Calculated properties

Calculations on Hf2ZrNb3N6 in P3m1, #156 with PBE (remark: doubtful: it includes the strain energy of another functional's geometry) yield a heat of formation of -1.45 eV atom⁻¹.